Simulation summary

| crystal | symmetry | system | theory | result |
|---|---|---|---|---|
| PbHfO₃ (lead hafnium oxide) | C2/m, #12 | - | DFT-HSE06 | lattice constant a 11.02 Å; lattice constant b 3.993 Å; lattice constant c 7.009 Å; density 9.409 g/cm³; mean distance to the nearest neighbour 2.086 Å; β of the conventional cell 96.98 ° |
| ordered SrMgSi₀.₅Ge₀.₅ | P4mm, #99 | -2.25% [110] uniaxial strain | DFT-r2SCAN | lattice constant a 4.497 Å; lattice constant c 7.616 Å; density 3.500 g/cm³; mean distance to the nearest neighbour 2.954 Å; shortest distance from Sr to its first shell of neighbours 3.274 Å; longest distance from Sr to its first shell of neighbours 3.440 Å |